[r2SCAN+U] CoTi2O5 (#63): bulk elastic modulus = 188 GPa
[r2SCAN] ZrW2 (#227): E_f = -0.1 eV atom⁻¹